## K2Cd2TeO6 (space group C2/m, no. 12)
r2SCAN + SOC results
valence spin splitting: 0.00 meV
valence spin splitting coefficient α: 0.00 eV Å
conduction spin splitting: 0.00 meV
conduction spin splitting coefficient α: 0.00 eV Å

## PIO4 (space group C2/c)
r2SCAN + SOC results
valence spin splitting: 0.00 meV
valence spin splitting coefficient α: 0.00 eV Å
conduction spin splitting: 0.00 meV
conduction spin splitting coefficient α: 0.00 eV Å

## stannite copper zinc germanium sulfide (space group I-42m, no. 121)
r2SCAN + SOC results
valence spin splitting: 0.00 meV
valence spin splitting coefficient α: 0.07 eV Å
conduction spin splitting: 0.00 meV
conduction spin splitting coefficient α: 0.12 eV Å

## Ra(OH)2·H2O (space group P21/m, no. 11)
r2SCAN + SOC results
valence spin splitting: 0.00 meV
valence spin splitting coefficient α: 0.00 eV Å
conduction spin splitting: 0.00 meV
conduction spin splitting coefficient α: 0.00 eV Å